[PBEsol] BaHfNi4Al6 (space group P6/mmm), +1.2% isotropic strain within the (0001) plane: a = 5.335 angstrom, c-axis length = 7.865 angstrom, density = 6.103 g/cm^3, mean nearest-neighbor separation = 2.571 angstrom, minimum first-shell distance around Al = 2.449 angstrom, maximum first-shell bond length around aluminum = 2.667 angstrom